SrMg3SnN4 (Cm); HSE06; shortest Sr–neighbor distance in the first coordination shell 2.716 Å; longest center-to-vertex distance in the Sr coordination polyhedron 2.716 Å
SrRu<sub>2</sub>S<sub>4</sub>O<sub>2</sub> (C2); r2SCAN; shortest Sr–neighbor distance in the first coordination shell 2.486 Å; longest center-to-vertex distance in the Sr coordination polyhedron 2.486 Å
Sr<sub>2</sub>CrNbO<sub>6</sub> (C2/m); HSE06 (remark: not the ground state); shortest Sr–neighbor distance in the first coordination shell 2.595 Å; longest center-to-vertex distance in the Sr coordination polyhedron 2.980 Å